harmonic transition-state theory on RPBE//rev-vdW-DF2 run on surface reaction CH3CH2I_ads → C2H5_ads + I_ads on Ru(0001) with 5.9 × 10¹⁴ cm⁻² of preadsorbed Cl, 1.02 nm² cell finished: log10 of the forward rate constant in s⁻¹ (200 °C) = -0.8, log10 of the forward rate constant in s⁻¹ (300 °C) = 1.5, log10 of the forward rate constant in s⁻¹ (400 °C) = 3.2, log10 of the backward rate constant in s⁻¹ (300 °C, per site at unit coverages) = -2.4
harmonic transition-state theory on r2SCAN+rVV10//rev-vdW-DF2 run on H atom transfer from adsorbed CH2CHCH to the Al-terminated Ni2Al3(10-11) surface, leaving CHCHCH* (remark: the same calculation in rev-vdW-DF2 missed its lab check on barriers) finished: log10 of the forward rate constant in s⁻¹ (200 °C) = 1.3, log10 of the forward rate constant in s⁻¹ (300 °C) = 3.4, log10 of the forward rate constant in s⁻¹ (400 °C) = 4.9, log10 of the backward rate constant in s⁻¹ (300 °C, per site at unit coverages) = -0.5
harmonic transition-state theory on r2SCAN+rVV10//rev-vdW-DF2 run on the reaction H2O2* → OOH* + H* on Mo(110) precovered with 2.3 (EtCp) per nm², 1.75 nm² cell (remark: the same calculation in rev-vdW-DF2 missed its lab check on clean surfaces' barriers; an adsorbed state may be short-lived; only an estimate, as no saddle converged; may be too fast, as any rise to the separated fragments isn't counted) finished: log10 of the forward rate constant in s⁻¹ (200 °C) = 13.0, log10 of the forward rate constant in s⁻¹ (300 °C) = 13.1, log10 of the forward rate constant in s⁻¹ (400 °C) = 13.1
harmonic transition-state theory on r2SCAN+rVV10//rev-vdW-DF2 run on CH3CHO* → CH3CO* + H*, Al/Cu-terminated η2-CuAl(001), axes b < c < a (remark: the same calculation in rev-vdW-DF2 missed its lab check on barriers) finished: log10 of the forward rate constant in s⁻¹ (200 °C) = 7.0, log10 of the forward rate constant in s⁻¹ (300 °C) = 8.1, log10 of the forward rate constant in s⁻¹ (400 °C) = 8.8, log10 of the backward rate constant in s⁻¹ (300 °C, per site at unit coverages) = 10.3, log10 of the reaction probability per collision from the gas (300 °C) = 0.0